Simulation summary

HSEsol gives HfTi2VO8 (Pm) (+0.8% uniaxial strain along [100]) a net moment of 0.08 μB/atom.
PBE+D4 predicts that trigonal Ga3PAs2 (No. 156) has a volume of 22.0 Å³/atom.
PBE gives K5LiS3 (P-62m) a volume of 32.5 Å³/atom.
HSE06@PBE predicts that InGaAlP3 (Cm) has a calculated band gap of 2.24 eV.